Within LAK on r²SCAN geometries, an In atom (neighbours O at 2.07, 2.12, 2.16, 2.51 and 2.55 Å; nearest metal In at 3.14 Å; 2.01 Å from the defect) with the most spin in its sphere at an O vacancy (charge +1; the missing O was bonded to 3 In; nearest metals In at 1.9 Å, In at 2.0 Å, In at 2.6 Å, Ga at 2.9 Å and In at 3.1 Å) in low-density a-InGaZnO4 model with ρ = 5.53 g·cm⁻³ (remark: a learned potential made the glass; this form is never the stable one in HSE06) is found to have a net s spin on the atom (in its PAW sphere) of 0.084 electrons, a net p spin on the atom (in its PAW sphere) of 0.073 electrons and a net d spin on the atom (in its PAW sphere) of 0.003 electrons.